Calculated properties

* (11-20) GaCuPdCa surface in #160, 8.6 Å thick: PBEsol surface energy σ 1.2 J/m2